First-principles data

crystal & symmetry & method & result \\
\hline
HgAsP & P1 & DFT-r2SCAN & elastic constant (C44) 15.5 GPa; elastic constant (C55) 22.5 GPa; elastic constant (C66) 24.3 GPa; elastic constant (C14) 1.0 GPa; elastic constant (C15) -4.7 GPa; elastic constant (C16) 1.0 GPa \\
HgGeTe & P3m1 & r2SCAN+rVV10 & elastic constant (C11) 51.3 GPa; elastic constant (C12) 3.6 GPa; elastic constant (C13) 19.1 GPa; elastic constant (C33) 30.3 GPa; elastic constant (C44) 15.1 GPa; elastic constant (C14) -12.1 GPa \\
Cu2CoF6 & Cc & r2SCAN+U & elastic constant (C44) 17.5 GPa; elastic constant (C55) 36.3 GPa; elastic constant (C66) 36.9 GPa; elastic constant (C15) 36.7 GPa; elastic constant (C25) 17.6 GPa; elastic constant (C35) 17.3 GPa \\
AgPtF$_5$ & C2/c & DFT-r2SCAN & elastic constant (C46) 2.2 GPa \\
hafnium tritelluride & P2$_1$/m & r2SCAN+rVV10 & elastic constant (C11) 120 GPa; elastic constant (C12) 11.1 GPa; elastic constant (C13) 10.1 GPa; elastic constant (C22) 85.2 GPa; elastic constant (C23) 16.0 GPa; elastic constant (C33) 48.6 GPa \\
Ni2SnTe & P-6m2 & DFT-r2SCAN & elastic constant (C11) 182 GPa; elastic constant (C12) 94.0 GPa; elastic constant (C13) 77.0 GPa; elastic constant (C33) 177 GPa; elastic constant (C44) 62.7 GPa \\
C$_{12}$H$_{10}$Cl$_2$N$_2$O$_4$Pd & P$\bar{1}$ & r2SCAN+rVV10 & elastic constant (C45) -13.6 GPa; elastic constant (C46) -10.8 GPa; elastic constant (C56) 1.7 GPa \\
Mn$_5$Fe & C2/m & DFT-r2SCAN & elastic constant (C11) 143 GPa; elastic constant (C12) 88.3 GPa; elastic constant (C13) 31.6 GPa; elastic constant (C22) 128 GPa; elastic constant (C23) 77.0 GPa; elastic constant (C33) 153 GPa \\
YHfAu6 & Pmm2 & DFT-r2SCAN & elastic constant (C44) 54.0 GPa; elastic constant (C55) 30.8 GPa; elastic constant (C66) 35.0 GPa \\
Pd$_2$InF$_8$ & C2/m & r2SCAN+rVV10 & elastic constant (C46) 4.3 GPa \\
Au3NbTe2Se2 & Cmm2 & r2SCAN+rVV10 & elastic constant (C11) 65.6 GPa; elastic constant (C12) 25.4 GPa; elastic constant (C13) 19.9 GPa; elastic constant (C22) 61.3 GPa; elastic constant (C23) 18.4 GPa; elastic constant (C33) 65.0 GPa \\
Fr$_2$ZnS$_2$ & Ibam & r2SCAN+rVV10 & elastic constant (C11) 33.3 GPa; elastic constant (C12) 16.9 GPa; elastic constant (C13) 15.2 GPa; elastic constant (C22) 43.4 GPa; elastic constant (C23) 11.8 GPa; elastic constant (C33) 66.0 GPa \\
MoCr$_4$Pt & F$\bar{4}$3m & DFT-r2SCAN & elastic constant (C11) 314 GPa; elastic constant (C12) 148 GPa; elastic constant (C44) 112 GPa \\
La$_3$GdO & Pm$\bar{3}$m & r2SCAN+rVV10 & elastic constant (C11) 75.9 GPa; elastic constant (C12) 37.0 GPa; elastic constant (C44) 37.0 GPa \\
ordered CuSb$_{0.5}$As$_{0.5}$ & Amm2 & DFT-r2SCAN & elastic constant (C44) 22.5 GPa; elastic constant (C55) 32.4 GPa; elastic constant (C66) 20.2 GPa \\
FePdPt$_2$O$_6$ & Cmmm & r2SCAN+U & elastic constant (C11) 351 GPa; elastic constant (C12) 157 GPa; elastic constant (C13) 126 GPa; elastic constant (C22) 363 GPa; elastic constant (C23) 153 GPa; elastic constant (C33) 355 GPa \\